Compound  Space group  System  Method  Remark  Result
trigonal Nb₂N  P3̄1m  one excess Sb atom, on a N site, having kicked out the N atom  r2SCAN  -  QTAIM atomic charge q(Sb) -0.97 e; magnetic moment on the Sb atom 0 μ_B; trace of the relaxation volume tensor 29.0 Å3; shortest antimony-niobium distance 2.54 Å; shortest antimony-nitrogen distance 2.95 Å
orthorhombic ZrSi₂  Cmcm  Sb interstitial migration, c < a < b setting  r2SCAN  -  net atomic charge of Sb from Bader analysis, lowest-energy state -0.56 e; μ(Sb) in the lowest-energy state 0 μ_B; ground-state relaxation volume 25.7 Å3; minimum Sb-Si distance in the ground state 2.69 Å; minimum Sb-Zr distance in the ground state 2.87 Å
orthorhombic TiSi  Pnma  Sb incorporated on the Ti sublattice  r2SCAN  -  QTAIM atomic charge q(Sb) -0.05 e; magnetic moment on the Sb atom 0 μ_B; trace of the relaxation volume tensor 12.9 Å3; shortest antimony-silicon distance 2.50 Å; shortest antimony-titanium distance 2.92 Å
RuTi  Pm-3m  Sb migration by the vacancy mechanism, on Ti's site, paired with a vacancy of Ti  r2SCAN  -  net atomic charge of Sb from Bader analysis, lowest-energy state 0.15 e; μ(Sb) in the lowest-energy state 0 μ_B; ground-state relaxation volume -2.2 Å3; minimum Sb-Ru distance in the ground state 2.66 Å; minimum Sb-Ti distance in the ground state 3.06 Å
cubic GaP  F4̄3m  antimony on a gallium site at a coherent twin boundary (CTB) on (111), rotational twin, charge state 0  r2SCAN (VASP)  -  Bader charge of Sb at the site nearest the fault plane 0.7 e; d_min(Sb–P) at the site closest to the fault plane 2.643 Å; off-center displacement of Sb at the site closest to the fault plane 0.05 Å; Bader charge of Sb far from the fault 0.8 e; shortest Sb–P bond length far from the fault 2.628 Å; distance of the Sb atom from its ideal site in the bulk-like region far from the fault 0.08 Å
orthorhombic TiSi₂  Fddd  Sb incorporated on the Si sublattice  r2SCAN  -  QTAIM atomic charge q(Sb) -0.59 e; magnetic moment on the Sb atom 0 μ_B; trace of the relaxation volume tensor 9.8 Å3; shortest antimony-titanium distance 2.62 Å; shortest antimony-silicon distance 2.68 Å
silanol-terminated SiO₂ (α-cristobalite, (101) face) with 4.9 single ≡Si–OH sites per nm²  -  Sb atom (in C3H9ClSbSeSi; bonded to Cl and Se, and to O of the surface) of the adsorbed product of the step O-SbCl2* + Se(SiMe3)2 → O-SbCl(Se(SiMe3))* + SiMe3Cl (earlier: SbCl3 binds at O-H and loses Cl as HCl), adsorbate coverage of 0.61 per nm²  r2SCAN on r2SCAN+rVV10 geometries  the product may have lower forms  Bader atomic charge q(Sb) in the electronic ground state 1.61 e
cubic NiAl  Pm3̄m  Sb incorporated on the Ni sublattice  r2SCAN  -  QTAIM atomic charge q(Sb) -1.49 e; magnetic moment on the Sb atom 0 μ_B; trace of the relaxation volume tensor 15.9 Å3; shortest antimony-aluminum distance 2.68 Å; shortest antimony-nickel distance 2.84 Å